Computed values

Formula & Symmetry & Functional & avg. distance from Ni to its 4 NNs [angstrom] \\
\hline
As$_2$BaNi$_2$ & C2/m, monoclinic & PBEsol & 2.339 \\